Compound, System, Method, Remark, Result
Rh_3 adsorbed on the (2×2) O(hcp)/Ru(0001) surface at 0.25 ML O coverage, "lowest-energy structure found, unreacted with the surface", RPBE, the same calculation in r2SCAN+rVV10 missed its lab check; rests on an intact structure that is metastable against reacting with the surface, "energy gain per atom on clustering of isolated adatoms (positive if clustering is favorable) 0.43 eV; reaction energy for cluster(N) → cluster(N−1) + isolated adatom, all adsorbed 0.74 eV; E/atom above the bulk metal 1.07 eV; E_b = (E_slab + n E_atom − E_cluster/slab)/n 3.91 eV"
"a 2-atom Ru cluster on Si(100)-(2×1), with one F on each dimer atom", "lowest form found, including any reaction with the surface", r2SCAN+rVV10, "this method missed its lab check; an atom lies within the surface; it reacts with the surface, and a lower structure may well be missing", energy gain per atom on clustering of isolated adatoms (positive if clustering is favorable) 0.25 eV; E/atom above the bulk metal 1.44 eV; E_b = (E_slab + n E_atom − E_cluster/slab)/n 5.23 eV
cluster of 5 Al atoms on the bare TiN(100) surface, "lowest-energy structure found, unreacted with the surface", GGA-PBEsol, "the same calculation in r2SCAN+rVV10 missed its lab check; a larger cell may hold a lower, longer shape", "energy gain per atom on clustering of isolated adatoms (positive if clustering is favorable) 0.63 eV; reaction energy for cluster(N) → cluster(N−1) + isolated adatom, all adsorbed 0.55 eV; E/atom above the bulk metal 0.37 eV; E_b = (E_slab + n E_atom − E_cluster/slab)/n 3.44 eV; ΔE of fission into supported clusters of size 3 and 2 0.86 eV"
Mn_6 cluster supported on a MoS2 monolayer, "lowest-energy structure found, unreacted with the surface", HSE06+D3(BJ)//r2SCAN+rVV10, the same calculation in r2SCAN+rVV10 missed its lab check, energy gain per atom on clustering of isolated adatoms (positive if clustering is favorable) 0.64 eV; E_b = (E_slab + n E_atom − E_cluster/slab)/n 1.56 eV
supported Rh_4 cluster on bare α-Al2O3(0001), "lowest-energy structure found, unreacted with the surface", rev-vdW-DF2, the same calculation in r2SCAN+rVV10 missed its lab check; the flat form isn't level, "energy gain per atom on clustering of isolated adatoms (positive if clustering is favorable) 1.53 eV; reaction energy for cluster(N) → cluster(N−1) + isolated adatom, all adsorbed 2.86 eV; E/atom above the bulk metal 2.28 eV; E_b = (E_slab + n E_atom − E_cluster/slab)/n 3.83 eV; ΔE of fission into supported clusters of size 2 and 2 3.31 eV"
5-atom silver cluster on the (111) surface of copper, "lowest-energy structure found, unreacted with the surface", RPBE, the same calculation in r2SCAN+rVV10 missed its lab check, "energy gain per atom on clustering of isolated adatoms (positive if clustering is favorable) 0.06 eV; reaction energy for cluster(N) → cluster(N−1) + isolated adatom, all adsorbed 0.15 eV; E/atom above the bulk metal 0.11 eV; E_b = (E_slab + n E_atom − E_cluster/slab)/n 1.90 eV; ΔE of fission into supported clusters of size 3 and 2 0.26 eV"